monoclinic HfO2, substitutional La impurity at the Hf site by DFT-r2SCAN => Bader charge on La for defect charge state q = +1 2.14 e, Bader charge on La for defect charge state q = -1 2.13 e
monoclinic Ga2O3, substitutional La impurity at the Ga site, 4i Wyckoff site, 6 O neighbours, mean distance 2.00 Å by DFT-r2SCAN => Bader charge on La for defect charge state q = 0 2.13 e